At the DFT (PBEsol) level, ordered ZrIn0.5Al0.375Ga0.125 (#139) shows an atomic volume of 20.0 Å³ per atom.

At the DFT (r2SCAN) level, the (11-20) face of Ti-Ag-Cu compound Ti2AgCu3 (#156) (6.7 Å thick) shows a surface formation energy of 1.41 J m-2.

According to r2SCAN+rVV10, the (101) face of Ta-Ni-Al compound TaNi4Al5 (#123) (11.2 Å thick) (remark: doubtful: it includes the strain energy of another functional's geometry) has a surface formation energy of 2.68 J m-2.

At the DFT (PBEsol) level, the Mn-Fe-Co-Ni compound MnFe5CoNi (#71) shows a density of states N(E) averaged over approximately EF ± 0.4 eV of 1.169 states/eV per atom, a spin polarization ratio near the Fermi energy of -2.39 % and a maximum local spin moment of 2.466 μB.

According to DFT (PBEsol), the (010) surface of BaCa2Au2 (Cmc21) (14.6 Å film) (remark: doubtful) has a density of states N(E) averaged over approximately EF ± 0.2 eV of 0.746 states/eV per atom.

According to DFT (PBEsol), the (001) face of Ba-Ca-Sn compound BaCa2Sn (#63) (18.0 Å thick) has a WF of 2.39 eV.

At the HLE16 level, CuAgAs2O4 (P1) shows a ⟨ε∞⟩ of 3.400 and a n_avg (long-wavelength limit, mean over directions) of 1.844.

According to DFT (r2SCAN), a neutral O interstitial in Pd-Au-Cu compound PdAu6Cu (#123) (32-atom supercell, elemental reference states) has a formation energy of 1.07 eV.